Formula  Symmetry  Case  Functional  Workfunction [eV]
rhombohedral GaAlNP  R3m, No. 160  (11-20) surface plane, 5.2 Å slab  PBE+D4  4.54